Formula	Symmetry	Method	Remark	Result	observed
Cs2NaCrBr6	Fm-3m	PBE	-	calculated lowest direct bandgap 1.40 eV	-
K$_{2}$LiAl$_{3}$F$_{12}$	R-3m	HSE06	-	calculated lowest direct bandgap 9.18 eV	-
Ba$_{2}$Ce$_{2}$O$_{5}$	Pbam	r²SCAN+U	-	calculated lowest direct bandgap 0.51 eV	-
alpha-CdSO4	-	HSE06	-	calculated lowest direct bandgap 5.70 eV	-
NaPS$_{2}$	R-3m	HSE06	-	calculated lowest direct bandgap 1.85 eV; crystallographic density D$_{x}$ 2.68 g/cm3; decomposition energy ΔE$_{d}$ (compound minus competing phases) 397 meV/atom	-
LiBeSb	P6$_{3}$mc	HSEsol	-	calculated lowest direct bandgap 1.67 eV; crystallographic density D$_{x}$ 4.65 g/cm3; decomposition energy ΔE$_{d}$ (compound minus competing phases) 14 meV/atom	-
AgCaPO$_{4}$	P3m1	HSE06	-	calculated lowest direct bandgap 4.32 eV	-
Ag$_{3}$Fe$_{2}$O$_{5}$	P-1	r²SCAN+U	-	calculated lowest direct bandgap 0.44 eV	-
Rb$_{2}$CuP$_{3}$S$_{9}$	P1	HSEsol	-	calculated lowest direct bandgap 3.46 eV; crystallographic density D$_{x}$ 2.27 g/cm3; decomposition energy ΔE$_{d}$ (compound minus competing phases) 10 meV/atom	-
LiAlSiS$_{4}$	I-4	HSE06	-	calculated lowest direct bandgap 4.28 eV	-
AgCd2GaS4	Pmn21	HSE06	-	calculated lowest direct bandgap 2.25 eV	optical gap = 2.15 eV (orthorhombic, 300 K)
Tm2S3	Pnma	HSE06	4f levels left out	calculated lowest direct bandgap 1.40 eV	-
Lu$_{2}$Te$_{3}$	Fddd	HSE06	-	calculated lowest direct bandgap 1.11 eV	-
HfAuAl	F-43m	r²SCANh	-	calculated lowest direct bandgap 1.38 eV; crystallographic density D$_{x}$ 10.99 g/cm3	-
Ni$_{2}$PdS$_{6}$	P2$_{1}$/c	HSE06	-	calculated lowest direct bandgap 1.68 eV	-
Tl$_{2}$FeS$_{5}$	C2	r²SCAN	-	calculated lowest direct bandgap 0.71 eV	-
Cs$_{3}$Sb$_{7}$	R-3	HSE06	-	calculated lowest direct bandgap 1.48 eV	-
M'-fergusonite HoTaO$_{4}$	-	PBE	4f levels left out	calculated lowest direct bandgap 4.45 eV	-
ordered Rb$_{0.5}$Na$_{0.5}$NO$_{3}$	Cm	HSE06	-	calculated lowest direct bandgap 4.97 eV	-
SrCuCrS$_{3}$	Cmcm	HSE06	-	calculated lowest direct bandgap 1.23 eV	-
BaCuGa$_{3}$N$_{4}$	Cm	HSE06	-	calculated lowest direct bandgap 1.31 eV	-
SiH$_{3}$F	Cmc2$_{1}$	HSE06	-	calculated lowest direct bandgap 7.39 eV	-
Li4BaSrTe4	P-3m1	HSEsol	-	calculated lowest direct bandgap 3.26 eV; crystallographic density D$_{x}$ 4.35 g/cm3; decomposition energy ΔE$_{d}$ (compound minus competing phases) 10 meV/atom	-
SbI	C2/m	HSE06	-	calculated lowest direct bandgap 1.31 eV	-
CaTiN$_{2}$	Pmmn	r²SCANh	-	calculated lowest direct bandgap 1.79 eV; crystallographic density D$_{x}$ 3.62 g/cm3; decomposition energy ΔE$_{d}$ (compound minus competing phases) -99 meV/atom	-
Al$_{3}$CrO$_{6}$	R-3	r²SCAN+U	-	calculated lowest direct bandgap 4.06 eV	-
Li$_{3}$ScCl$_{6}$	C2/m	HSE06	-	calculated lowest direct bandgap 5.44 eV	-
ordered Na$_{0.8}$Li$_{0.2}$I	Immm	HSE06	-	calculated lowest direct bandgap 4.82 eV	-
Cu2InVS4	P2	HSE06	-	calculated lowest direct bandgap 2.17 eV	-
Ni$_{6}$U$_{2}$O$_{11}$	P4/mmm	r²SCAN+U	-	calculated lowest direct bandgap 1.61 eV	-
Tl$_{2}$ThCl$_{6}$	P2$_{1}$/c	HSE06	-	calculated lowest direct bandgap 5.27 eV	-
BaTa2O6	Imma	PBE	-	calculated lowest direct bandgap 2.90 eV	BaTa2O6 (tetragonal, P4/mbm): band gap = 3.8 eV